Calculated properties

FeGa$_{2}$ (space group Fddd, orthorhombic)
functional: DFT (r2SCAN)
energy of formation: 0.09 eV/atom

LiTaPtCd (space group F$\bar{4}$3m, cubic)
functional: DFT (r2SCAN)
energy of formation: -0.34 eV/atom

Ti$_{3}$VC$_{2}$Sn$_{2}$ (space group P3m1, trigonal)
functional: DFT (LDA)
remark: doubtful: it includes the strain energy of another functional's geometry
energy of formation: -0.72 eV/atom

TiSe3 (space group P21/m)
functional: DFT (LDA)
remark: doubtful: it includes the strain energy of another functional's geometry
energy of formation: -0.86 eV/atom

CaLu$_{2}$O$_{4}$ (space group Fd$\bar{3}$m, cubic)
functional: DFT (PBEsol)
energy of formation: -3.42 eV/atom

CdHg3Te4 (space group R3m)
functional: DFT (r2SCAN)
energy of formation: -0.29 eV/atom

Bi$_{4}$S$_{3}$SeTe$_{2}$ (space group R3m, rhombohedral)
functional: HSE06+D3(BJ)
energy of formation: -0.37 eV/atom

CsPbSe3 (space group P-1)
functional: rSCAN
remark: doubtful: it includes the strain energy of another functional's geometry
energy of formation: -0.65 eV/atom

NbV2Al3 (space group C2/m)
functional: PET-OMat-S (machine-learned potential)
energy of formation: -0.24 eV/atom

Ru$_{2}$W$_{2}$CN (space group I$\bar{4}$m2, tetragonal)
functional: DFT (PBEsol)
energy of formation: 0.16 eV/atom

SrHg$_{2}$In$_{2}$ (space group I4/mmm, tetragonal)
functional: rev-vdW-DF2
energy of formation: -0.35 eV/atom

BaPt$_{4}$Zn (space group F$\bar{4}$3m, cubic)
functional: rSCAN
remark: doubtful: it includes the strain energy of another functional's geometry
energy of formation: -0.44 eV/atom